DFT results

* Si(100)-(2×1) slab, one OH plus one H per dimer, every OH on the same row side, etch step (*Si)2(*SiH)Si(OH) + HBr(g) → (*Si)2(*SiH)SiBr + H2O(g) (HBr replacing OH), 1.18 nm² supercell: ωB97M-V//r2SCAN+rVV10 with a CCSD(T) cluster correction (remark: r2SCAN+rVV10 missed its lab check on barriers; a higher saddle may lie on the way; the saddle covers only a later part of the step) activation barrier from the start of the path 0.49 eV, transition state energy with respect to the separated reactants 0.13 eV, overall activation energy with desorption included, taken as the largest climb from any state to a later one 0.49 eV
* H-covered GaN(0001), strained by +3.0% in its plane, reaction H* + H* → H2(g) (recombinative desorption) at two neighbouring top atoms (Ga-H and Ga-H), three-quarters of the surface atoms H-terminated, A = 1.11 nm² per cell: HSE06-D3(BJ)//r2SCAN+rVV10 (remark: r2SCAN+rVV10 missed its lab check on barriers) energy barrier 2.59 eV, activation energy of the reverse reaction starting from the adsorbed products 0.31 eV